DFT results

monoclinic NaErO2 (space group C2/c), Cr substitutional on Er (CrEr), site 4e at 0 0.31 0.25; r2SCAN with HSE06 band edges; non-4f unpaired-electron count for net charge +3 0.00; non-4f unpaired-electron count for net charge +2 1; non-4f unpaired-electron count for net charge +1 2; non-4f unpaired-electron count for net charge 0 3; non-4f unpaired-electron count for net charge -1 4; non-4f unpaired-electron count for net charge -2 5
baddeleyite-type hafnium oxide, Nb–S complex (NbHf–SO); r2SCAN (remark: some electrons of Nb_Hf–S_O(-2) may be the host's own; a level of Nb_Hf–S_O may be missing); ε(1−/2−) − E_v 4.66 eV
pyrochlore Y2Ti2O7 (space group Fd-3m), O migration by the vacancy mechanism, charge: -2, path: the easiest; HSE06 on a learned potential's paths; activation energy for migration 0.20 eV
tetragonal dinickel boride (space group I4/mcm), (110) slab, Ni-terminated, with 2 B beneath and, on the other side, terminated by 2 Ni, with Ni beneath; r2SCAN; average surface formation energy 2.65 J/m2; mean tensile surface stress τ (in-plane average) 2.5 N/m
monoclinic ordered Hf0.5Ti0.5O2 (space group P2/c), Dy substitutional on Hf (DyHf); r2SCAN with HSE06 band edges; E_ZPL (electron capture, initial charge 0) 4.21 eV; lattice relaxation energy for electron capture by the 0 charge state 0.97 eV; avg. phonon energy (e⁻ capture at q = 0) 58 meV; Huang–Rhys factor (lower bound) for electron capture in the 0 charge state 16.7; classical barrier for electron capture by multiphonon emission at a center of charge 0 2.69 eV; vertical emission energy for radiative electron capture by the 0 state 3.23 eV
2H-MoS2 (space group P63/mmc), Br on S's site; DD-RSH-CAM; free-to-bound emission linewidth at 300 K (hole capture in charge state 0) 0.25 eV
CuAl3As2Se2 (space group P-4m2), (001) surface, ending in half a plane of Cu over Se; r2SCAN; computed E_g(surface) 1.40 eV
tetragonal ordered Mg0.2Cd0.8Se (space group I-4), vanadium substitutional on Mg; HSE06; ε(1+/0) − E_v 1.49 eV; E_c − ε(1+/0) 0.45 eV
YTi2O5 (space group Pmmn); r2SCAN+U; minimum titanium–oxygen bond distance d_min 1.78 Å; minimum yttrium–oxygen bond distance d_min 2.32 Å
orthorhombic Bi3FeO6 (space group Cmc2_1), (100) slab, Bi-terminated, with O beneath, from the bulk band edges; r2SCAN+U; conduction band minimum below the vacuum level 2.93 eV
tetragonal tungsten bronze Ba3Ta5O15, (100) slab, terminated by O (out of TaO2), with TaO (out of TaO2) and Ba beneath; r2SCAN; mean in-plane tensile surface stress 0.3 N/m
orthorhombic ordered Ba0.25Sr0.75O (space group Cmmm), vanadium substitutional on Sr, site 2b at 0.5 0 0; r2SCAN with HSE06 band edges; photoluminescence linewidth at 300 K for recombination of a conduction-band electron with the defect in charge state +3 0.78 eV
monoclinic CsUVO6 (space group P2_1/c), (001) slab, O-terminated, with V beneath, from the bulk band edges; HSE06; IP 7.94 eV
orthorhombic Ba4Ir3O10 (space group Cmce), (001) slab, terminated by half a layer of O, with O beneath; r2SCAN; surface energy σ 0.93 J/m2
monoclinic Cu2In2TeS3 (space group C2), Cu vacancy (VCu); r2SCAN with HSE06 band edges; ε(0/1−) − E_v 0.04 eV; E_c − ε(0/1−) 1.00 eV
hexagonal Sr2PtCuP2 (space group P-6m2), (10-11) slab, Cu-terminated, with P beneath; r2SCAN; work function 3.83 eV